Calculated properties

Q: What does MACE-MPA-0 (machine-learned potential) give for La4GaSb in C2/c?
A: The wavenumber of the lowest-lying optical phonon at the Brillouin zone centre (negative if imaginary) is 38.36 cm^-1.

Task: estimate the PET-OMAD-S (machine-learned potential) result for Sr2SnSb2 in #127.
Answer: wavenumber of the lowest-lying optical phonon at the Brillouin zone centre (negative if imaginary) 44.93 cm^-1

Task: estimate the PET-OMAD-S (machine-learned potential) result for YZr4N4 in #87.
Answer: wavenumber of the lowest-lying optical phonon at the Brillouin zone centre (negative if imaginary) 187.0 cm^-1

Q: What does MACE-MPA-0 (machine-learned potential) give for In3Sn in I4/mmm (remark: doubtful: it relaxed to a cell whose proportions differ from the given one's by over 8%)?
A: The wavenumber of the lowest-lying optical phonon at the Brillouin zone centre (negative if imaginary) is 44.17 cm^-1.